Formula & Space group & Case & Theory & Remark & Formation energy E$_{f}$ [eV] \\
\hline
tetragonal As$_{5}$Ca$_{8}$S & No. 82 & neutral As vacancy (V$_{\mathrm{As}}$) (site 2 of 2), 28-atom cell, from the pure elements & GGA-PBEsol & - & 1.59 \\
tetragonal Ag$_{3}$Al$_{4}$Ba$_{2}$Zn & No. 115 & neutral Zn vacancy (V$_{\mathrm{Zn}}$), 40-atom cell, from the pure elements & PET-OMat-S (machine-learned potential) & - & 1.02 \\
orthorhombic Al$_{12}$NiRu & No. 38 & neutral Al vacancy (V$_{\mathrm{Al}}$) (next to 10 Al and 1 Ni), 42-atom cell, from the pure elements & HSE06 hybrid DFT & doubtful: it includes the strain energy of another functional's geometry & -0.46 \\
triclinic CN$_{5}$Nb$_{4}$Ti$_{2}$ & No. 1 & neutral Ti vacancy (V$_{\mathrm{Ti}}$) (next to 6 N), 36-atom cell, from the pure elements & GGA-PBEsol & - & 2.55 \\
tetragonal Na$_{2}$PS$_{4}$Tl & No. 121 & neutral P on the Na site (P$_{\mathrm{Na}}$), 32-atom cell, from the pure elements & SevenNet-l3i5 (machine-learned potential) & - & 3.66 \\
rhombohedral ordered Ga$_{0.375}$Al$_{0.625}$Sb & No. 160 & neutral Sb interstitial (Sb$_{\mathrm{i}}$), 48-atom cell, from the pure elements & r²SCAN+D3(BJ)-ATM & - & 3.41 \\
tetragonal Ga$_{2}$In$_{4}$LaPd & No. 123 & neutral C interstitial defect (C$_{\mathrm{i}}$), 32-atom cell, from the pure elements & r²SCAN+D3(BJ) & - & 2.88 \\
cubic VW & No. 227 & neutral C interstitial defect (C$_{\mathrm{i}}$), 32-atom cell, V-rich & r²SCAN+SOC & doubtful: it includes the strain energy of another functional's geometry & 0.21 \\
tetragonal GeMg$_{3}$Pt$_{12}$ & No. 123 & neutral C interstitial defect (C$_{\mathrm{i}}$), 32-atom cell, from the pure elements & PET-MAD-S 1.6 (machine-learned potential) & - & 1.69 \\
trigonal GePd$_{3}$Pt$_{3}$Si$_{2}$ & No. 143 & neutral Pd vacancy (V$_{\mathrm{Pd}}$), 27-atom cell, from the pure elements & r2SCAN meta-GGA & - & 1.06 \\
PdV2S2Se4 & C2/m & neutral Se vacancy (3-fold site), 27-atom cell, from the pure elements & vdW-DF-cx & doubtful: it includes the strain energy of another functional's geometry & 2.06 \\
rhombohedral Cd$_{3}$O$_{7}$Zn$_{4}$ & No. 160 & neutral Cd vacancy (V$_{\mathrm{Cd}}$) (site 2 of 3), 42-atom cell, from the pure elements & GGA-PBEsol & - & 4.85 \\
orthorhombic CCrMn$_{2}$ & No. 63 & neutral Mn vacancy (V$_{\mathrm{Mn}}$), 24-atom cell, from the pure elements & vdW-DF-C09 & doubtful: it includes the strain energy of another functional's geometry & 2.38 \\
triclinic Al$_{3}$As$_{3}$In$_{4}$P$_{4}$ & No. 1 & neutral In vacancy (V$_{\mathrm{In}}$) (site 1 of 4), 28-atom cell, from the pure elements & r²SCAN+D3(BJ) & doubtful: it includes the strain energy of another functional's geometry & 4.49 \\
monoclinic Cs$_{2}$Hg$_{3}$Se$_{4}$ & No. 12 & neutral Se on the Hg site (Se$_{\mathrm{Hg}}$) (next to 2 Se), 36-atom cell, from the pure elements & r2SCAN meta-GGA & doubtful: it includes the strain energy of another functional's geometry & 1.27 \\
tetragonal Br$_{2}$Cl$_{4}$Cs$_{2}$Os & No. 139 & neutral Cl on the Br site (Cl$_{\mathrm{Br}}$), 36-atom cell, from the pure elements & MACE-MPA-0 (machine-learned potential) & - & -0.35 \\